Compound	Space group	System	Functional	Remark	Result
HfZrO4	Pc	complex formed by a Ta substitutional on Hf and a F substitutional on O, polar orthorhombic phase, Hf and Zr in alternate (001) planes, charge -1, spin 1/2, on the O site with 2 Hf and 2 Zr at a mean 2.19 Å, about C1 symmetry, nucleus: Zr with 6 O at 1.99 to 2.29 Å and 1 F at 2.33 Å, 3.88 Å from the atom with the most spin	PBEsol on HSE06 geometries	hardly checked against measurements for such a metal; this charge is never the stable one; the isotropic part is numerically unsure by about 3 MHz; the isotropic part lacks core polarization	isotropic ⁹¹Zr hyperfine coupling a -8.06 MHz
a shorted capacitor of polar (Pca21) Hf0.5Zr0.5O2 (001) between Ta-ended TaN(111) electrodes	-	8 cation planes thick, ordered alloy, rock-salt TaN strained to fit the film, abrupt single-domain model, polarization counted from cubic fluorite, with 1/2 O removed and 1/2 N added for each outermost cation at its top interface, at the bottom electrode	r²SCAN+rVV10	this method missed its lab check; an electrode reconstructed; a band edge is near the Fermi level in r2SCAN+rVV10, so carriers may spill into the film; includes any change in the interface's bonding	effective screening length -0.077 Å
Si3H8* scission to SiH3SiH2SiH2* + H* over Ni-terminated δ-phase Ni2Si (100) (lattice axes b < a < c) carrying 2.9 preadsorbed CH2CHCH2 per nm²	-	in-plane cell area 1.05 nm²	harmonic transition-state theory on r²SCAN+rVV10//rev-vdW-DF2	the same calculation in rev-vdW-DF2 missed its lab check on clean surfaces' barriers; the layer rearranges into a higher form than its reference, and a lower one may exist; an adsorbate has partly split; it may split as it lands	log10 of the forward rate constant in s⁻¹ (200 °C) 9.8; log10 of the forward rate constant in s⁻¹ (300 °C) 10.4; log10 of the forward rate constant in s⁻¹ (400 °C) 10.8
C on Ga's site with added H near the interface of Al2O3 on GaN(0001)	-	5.9 Å into the GaN from interface 1, the Ga face, (0001), of GaN against Al2O3	r2SCAN	one site in one model; the passivant doesn't stay bonded at the defect; not checked against measurements	passivation reaction energy (negative if exothermic) exchanging atoms with H2 molecules (Fermi level at mid-gap of GaN) -0.60 eV